Simulation summary

At the WC level, ScTa4Fe5 (space group P4/mmm) shows an electronic density of states near the Fermi level (within about 0.2 eV) of 0.724 states/eV per atom, a spin polarisation in the vicinity of the Fermi level of 67.90 % and a maximum local spin moment of 1.116 μB.
At the HSE06 level, SrB2PtO6 (space group R-3) (-2.4% biaxial strain in the (0001) plane) shows a calculated Eg of 4.23 eV.
According to r2SCAN+D3(BJ), CH₆F₆N₃As (space group R3̄m, no. 166) has an E_form of -1.29 eV atom⁻¹.
At the HSE06 level, LiAgC2 (space group P-6m2) (-1.5% biaxial strain in the (0001) plane) shows a lattice parameter a of 3.772 Å, a unit cell dimension c of 5.332 Å, a ρ of 3.509 g/cm3, a mean nearest-neighbour (NN) spacing of 1.696 Å, a shortest Ag–neighbor distance in the first coordination shell of 2.048 Å and a longest Ag bond length in the first coordination shell of 2.048 Å.
At the r2SCAN level, Sb2Ir2O7 (space group Fd-3m) shows a power reflection coefficient at 589 nm of 23.78 %, a 589 nm refractive index of 1.705, an extinction coefficient k at 589 nm of 1.277, a 193 nm refractive index of 2.048 and an extinction coefficient k at 193 nm of 1.998.
According to PET-OMat-S (machine-learned potential), Rh₂Pt₇ (space group Fmmm, no. 69) has a cell volume per atom of 15.3 Å^3/atom.
According to rev-vdW-DF2, PS₃F (space group Pc, no. 7) ((100) biaxial strain, ε = +1.2%) has a directional harmonic mean hole mass ⟨1/mh*⟩⁻¹ of 1.139 m0, a ΔE vs. the undeformed cell of 0.421 meV atom⁻¹ and a mean in-plane stress (negative in compression) of 0.256 GPa.
At the BEEF-vdW level, Ti₂Ag₅ (space group I4/mmm, no. 139) (uniaxial strain ∥ [100]: +1.5%) shows an electronic density of states near the Fermi level (within about 0.2 eV) of 0.459 states/eV per atom.
According to LDA, KNbS₃ (space group Amm2, no. 38) (uniaxial strain ∥ [001]: -1.2%) has a cell volume per atom of 21.9 Å^3/atom.
According to PBEsol, HfZrO₄ (space group Cmmm, no. 65) ([100]–[001] shear strain: +2.25%) has a directional harmonic mean hole mass ⟨1/mh*⟩⁻¹ of 1.952 m0, a ΔE vs. the undeformed cell of 2.052 meV atom⁻¹ and a tangential stress of 2.324 GPa.
According to HSE06+D3, C₆H₈N₂O₂ (space group P2₁/c, no. 14) (at 2 gigapascals) has a longest C bond length in the first coordination shell of 1.471 Å and a relative volume variation of -10.06 %.
According to PBEsol, Cr3NiP4 (space group Cm) has a net spin moment of 0.13 μB per atom.